## quartz (silicon dioxide) (P3₂21), Ge substitutional on Si neighboring a S substitutional on O, charge 0, atom: S with 1 Si at 2.08 Å and 1 Ge at 2.14 Å, part of the defect
HSE06 ΔSCF on r²SCAN geometries results
remark: such values missed their lab check, which had only other elements
S 2p core-level binding energy shift relative to substitutional S on the O site in charge state 0: 0.34 eV

## 2H-molybdenum(IV) sulfide, P substitutional on S neighboring a H interstitial, 2H polytype, at the measured lattice, charge 0, atom: S with 3 Mo at 2.40 Å, 4.4 Å from the defect
r²SCAN ΔSCF results
remark: such values missed their lab check, which had only other elements
S 2p XPS chemical shift relative to the defect-free host: -0.08 eV
initial-state contribution to the S 2p core-level shift relative to the perfect crystal: -0.07 eV
final-state contribution to the S 2p core-level shift relative to the perfect crystal: -0.01 eV

## c-elemental silicon, substitutional S neighboring substitutional Se, charge +2, atom: S with 3 Si at 2.28 to 2.29 Å, part of the defect
r²SCAN ΔSCF results
remark: such values missed their lab check, which had only other elements; one k-point can split like atoms by about 0.3 eV; less sure, as charge may have moved towards the hole
S 2p core-level binding energy shift relative to substitutional S on the Si site in charge state 0: 0.56 eV
S 2p XPS shift due to final-state effects (referenced to sulfur substituting for silicon in the 0 charge state): 0.43 eV

## 2H-WS2 (P63/mmc), Ta on W's site, 2H polytype, at the measured lattice, charge -1, atom: S with 2 W at 2.41 Å and 1 Ta at 2.44 Å, 2.4 Å from the defect
r²SCAN ΔSCF results
remark: such values missed their lab check, which had only other elements
S 2p XPS chemical shift relative to the defect-free host: -0.73 eV
initial-state contribution to the S 2p core-level shift relative to the perfect crystal: -0.76 eV
final-state contribution to the S 2p core-level shift relative to the perfect crystal: 0.03 eV

## monoclinic hafnium dioxide, C substitutional on O neighboring a S substitutional on O, charge -2, on the O site with 4 Hf at 2.14 to 2.25 Å and the O site with 3 Hf at 2.04 to 2.14 Å, atom: S with 5 Hf at 2.37 to 3.16 Å and 8 O at 2.68 to 3.03 Å, part of the defect
HSE06 ΔSCF on r²SCAN geometries results
remark: such values missed their lab check, which had only other elements
S 2p core-level binding energy shift relative to substitutional S on the O site in charge state 0: -0.40 eV